Simulation summary

Compound, Space group, Case, Theory, Remark, Result
unpassivated Si(111)-2×2 surface with silicon adatoms, -, "reaction In(CH3)3(g) → In(CH3)2* + CH3* (dissociative adsorption; In(CH3)2 goes to the Si rest atom and CH3 to the Si adatom) at an adatom and the nearest rest atom (bare Si and bare Si), A = 1.54 nm² per surface cell", HSE06-D3(BJ)//r2SCAN+rVV10, not checked against measurements, adsorption energy before reaction (negative if bound) -1.27 eV; reaction energy (from the separated reactants to the product) -3.11 eV
surface reaction Mo(CH₂CHCH₂)₄(ads) → Mo(CH₂CHCH₂)₃(ads) + CH₂CHCH₂(ads) on NH-covered Mo(110) (9.1 NH per nm²), -, in-plane cell area 1.75 nm², harmonic transition-state theory on optB88-vdW//rev-vdW-DF2, "the same calculation in rev-vdW-DF2 missed its lab check on clean surfaces' barriers; the layer rearranges into a higher form than its reference, and a lower one may exist; the layer has a lower arrangement that the search missed; may be too fast, as any rise to the separated fragments isn't counted", log10 of the forward rate constant in s⁻¹ (200 °C) 6.0; log10 of the forward rate constant in s⁻¹ (300 °C) 7.4; log10 of the forward rate constant in s⁻¹ (400 °C) 8.3
GaSb, F-43m, "recoiling Sb atom, bonded to 4 Ga, 144-atom cell at 0 K, kicked along [1 0.08 0.09], 55° from pointing at a bonded neighbour, on a line that passes 1.6 Å from the Ga atom 4.8 Å ahead, one trajectory after a recoil of 13.1 eV", HSE06 on r2SCAN geometries, not checked against measurements, potential energy over the perfect crystal's (at the trajectory's highest frame) 11.38 eV
pristine bixbyite Y₂O₃(111) after O-to-S substitution at 6.2 sites per nm², -, surface area of 1.94 nm² per cell, RPBE//r2SCAN+rVV10, "a rebuilt layer, which a real surface needn't reach", shift of the vacuum level from the unmodified surface (against the potential deep in the slab) 2.01 eV
amorphous InGaO_x (In/Ga = 1/2), -, "O atom (bonded to 2 In and 2 Ga; to 2 In and 1 Ga without the defect; 2.64 Å from the defect) at an O vacancy holding two H (charge +2; as one H on metal and a hydroxyl; the missing O was bonded to 3 Ga; nearest metals Ga at 2.0 Å, Ga at 2.1 Å, Ga at 2.3 Å, Ga at 2.8 Å and Ga at 3.1 Å)", HSE06 on r2SCAN geometries, such values missed their lab check; a learned potential made the glass, quadrupole coupling C_Q of ¹⁷O 3.87 MHz
amorphous In-Ga-Zn oxide (In:Ga:Zn = 1:4:1), -, "Ga atom (neighbours O at 1.81, 1.85 and 1.87 Å; H at 1.63 Å; nearest metal Ga at 3.00 Å; 1.63 Å from the defect) at an O vacancy holding two H (charge +2; as one H on metal and a hydroxyl; the missing O was bonded to 3 Ga and 1 Zn; nearest metals Ga at 1.8 Å, Ga at 2.0 Å, Ga at 2.4 Å, Zn at 2.7 Å and Ga at 3.5 Å)", r2SCAN ΔSCF, "not checked against measurements; a learned potential made the glass; without the cell's charged background, about 0.2 eV higher per unit of positive charge", core-level Ga 2p binding-energy shift (relative to its element's mean in the defect-free film) 0.00 eV
reaction Ni(EtCp)2* → Ni(EtCp)* + (EtCp)* on Al-terminated NiAl(100), -, -, harmonic transition-state theory on r2SCAN+rVV10//rev-vdW-DF2, the same calculation in rev-vdW-DF2 missed its lab check on barriers; DFT didn't follow the whole path, "log10 of the forward rate constant in s⁻¹ (200 °C) 13.0; log10 of the forward rate constant in s⁻¹ (300 °C) 13.1; log10 of the forward rate constant in s⁻¹ (400 °C) 13.1; log10 of the backward rate constant in s⁻¹ (300 °C, per site at unit coverages) -20.0; log10 of the reaction probability per collision from the gas (300 °C) 0.0"
4H-SiC, P63mc, "Cl on C's site next to vanadium (V, which isn't a vacancy) on Si's site, 4H polytype, charge -1, spin 3/2, on the hexagonal site of C and the hexagonal site of Si, about Cs symmetry", r2SCAN on HSE06 geometries, -, net spin on all the C atoms 0.20 electrons; net spin on all the Cl atoms 0.11 electrons; net spin on all the Si atoms 0.43 electrons; net spin on all the V atoms 2.26 electrons